{"compound": "a-Al2O3/β-Ga2O3(-201)", "system": "O atom (bonded to 3 Al at 1.75 to 1.99 Å; 2.7 Å from the defect's centre; 1.3 Å into the amorphous Al2O3 from the interface) at an O vacancy with added H (charge +1; 0.9 Å into the amorphous Al2O3 from the interface) in a stack", "method": "HSE06 ΔSCF", "remark": "atoms' shifts narrowly missed their lab check; one small model of the interface; the glass has partly ordered; includes this model's interface dipole", "core-level O 1s binding-energy shift relative to the mean line inside the β-Ga2O3 without the defect [eV]": 0.63}
{"compound": "HfO2/SiO2 on Si(001)", "system": "O atom (bonded to 2 Si at 1.66 to 1.67 Å with an angle of 166°; 5.5 Å from the defect's centre; 2.8 Å into the amorphous SiO2 from the Si/SiO2 interface at the channel's lower face) at an O vacancy (charge 0; 2.6 Å into the amorphous SiO2 from the SiO2/HfO2 interface nearest the channel's lower face) in a stack", "method": "r2SCAN ΔSCF on HSE06 geometries", "remark": "atoms' shifts narrowly missed their lab check; one small model of the interface", "EB(O 1s, with defect) − EB(O 1s, same atom without defect) [eV]": -0.03}
{"compound": "amorphous HfO2 on amorphous InGaZnO4", "system": "O atom (bonded to 3 Hf at 2.10 to 2.13 Å; 4.4 Å from the defect's centre; 4.4 Å into the amorphous HfO2 from the interface) at interstitial O (charge -2; 5.8 Å into the amorphous HfO2 from the interface) in a stack", "method": "HSE06 ΔSCF", "remark": "atoms' shifts narrowly missed their lab check; one small model of the interface; includes a wider rearrangement of the stack; atoms move off their sites", "EB(O 1s, with defect) − EB(O 1s, same atom without defect) [eV]": 0.48}
{"compound": "amorphous indium-gallium oxide (2:1 In:Ga)", "system": "O atom (of a hydroxyl; neighbours In at 2.18 Å (which has 4 O), In at 2.23 Å (6 O), In at 2.32 Å (7 O); H at 0.980 Å; 0.98 Å from the defect) at interstitial H (charge -1; as a hydroxyl; nearest metals In at 2.6 Å, In at 2.8 Å, In at 2.8 Å, In at 2.8 Å and Ga at 2.8 Å)", "method": "r2SCAN ΔSCF", "remark": "a learned potential made the glass; metals trap two of the electrons, and in HSE06 such forms are almost never as stable as charge +1; includes a lasting rearrangement of the glass; without the cell's charged background, about 0.2 eV higher per unit of positive charge", "oxygen 1s core-level binding energy minus its mean value in the film without defects [eV]": 0.62}